Simulation summary

Calculations on the second transition state in the aqueous cleavage of the Si-Sb bond of SiH2(OH)-SbH2 (a cluster model of antimony-doped silicon) by HF (3 further explicit waters, etchant at 1 mol/L, associative path; at this point: Si-Sb breaks) with ωB97M-V/SMD//B3LYP-D4 yield a Wiberg bond order between the central Si and the leaving Sb of 0.12, an IAO atomic charge at the Si centre of 1.42 e and an IAO partial charge of the leaving antimony atom of -0.56 e.